Comparing methods with experiment: density

rock-salt ThC (Fm-3m). Measurements give 10.67 g/cm³ (NaCl type, x-ray). Calculations give 10.51 g/cm³ with r²SCAN, 10.92 g/cm³ with GGA-PBEsol, 10.6 g/cm³ with r2SCAN+rVV10, 10.57 g/cm³ with HSE and 10.59 g/cm³ with GGA-PBE.

ZnMn3O7·3H2O (R-3). Measurements give 4 g/cm³ (chalcophanite). Calculations give 3.94 g/cm³ with r2SCAN+U+rVV10.

pyrite NaO2. In the lab it is 2.21 g/cm³ (pyrite type (I), 298 K) and 2.24 g/cm³ (cubic (II), below -50 C). Calculations give 2.343 g/cm³ with r²SCAN.

(NH4)2CrO4 (C2/m). Experiment gives 1.91 g/cm³ (monoclinic, 285 K), 1.917 g/cm³ (monoclinic, 285 K) and 1.9 g/cm³ (298 K). Calculations give 1.99 g/cm³ with r2SCAN+rVV10.

DyHO2 (P21/m). Measurements give 7170 kg/m³, or 7.17 g/cm³ (monoclinic). Calculations give 7.498 g/cm³ with GGA-PBEsol and 7.39 g/cm³ with r²SCAN.

PuF3 (P63/mmc). Experiment gives 9.488 g/cm³. Calculations give 9.8 g/cm³ with GGA-PBEsol, 9.57 g/cm³ with r²SCAN and 9.53 g/cm³ with r2SCAN+U.

trigonal YOF. Measurements give 5.23 g/cm³ (rhombohedral, powder, X-ray density, X-ray diffraction). Calculations give 5.105 g/cm³ with rVV10, 5.23 g/cm³ with r²SCAN, 5.24 g/cm³ with HSE, 5.26 g/cm³ with r2SCANh and 5.322 g/cm³ with GGA-PBEsol.

rock-salt HfC (Fm-3m). In the lab it is 12.6 g/cm³ (theoretical density), 12.7 g/cm³ (ceramic, 298 K) and 12.58 g/cm³ (NaCl type, theoretical density). Calculations give 13.18 g/cm³ with LDA, 12.57 g/cm³ with GGA-PBE, 12.66 g/cm³ with r²SCAN, 12.66 g/cm³ with HSE and 12.94 g/cm³ with GGA-PBEsol.

B2 IrAl. Experiment gives 13.709 g/cm³ (X-ray). Calculations give 13.67 g/cm³ with r2SCAN+rVV10, 13.58 g/cm³ with r²SCAN, 13.61 g/cm³ with GGA-PBEsol, 13.78 g/cm³ with LDA and 13.27 g/cm³ with GGA-PBE.

K3Cr(O2)4 (I-42m). In the lab it is 2.89 g/cm³ (tetragonal). Calculations give 2.83 g/cm³ with HSE, 2.91 g/cm³ with r2SCAN+U, 2.73 g/cm³ with GGA-PBE, 2.925 g/cm³ with GGA-PBEsol and 2.92 g/cm³ with r²SCAN.

dolomite-type CaSn(BO3)2. Experiment gives 4.2 g/cm³ (nordenskiöldine, dolomite type, natural mineral), 4.22 g/cm³ (nordenskiöldine, dolomite type, calculated from X-ray cell) and 4.189 g/cm³ (nordenskiöldine, X-ray density from cell). Calculations give 4.17 g/cm³ with r²SCAN, 4.163 g/cm³ with GGA-PBEsol, 4.019 g/cm³ with GGA-PBE, 4.17 g/cm³ with r2SCAN+U and 4.16 g/cm³ with HSE.

ThSi2-type BaGe2. Experiment gives 5.6 g/cm³ (alpha-ThSi2 type, high-pressure phase, measured density). Calculations give 5.65 g/cm³ with r2SCAN+rVV10, 5.55 g/cm³ with r²SCAN, 5.45 g/cm³ with GGA-PBE and 5.724 g/cm³ with GGA-PBEsol.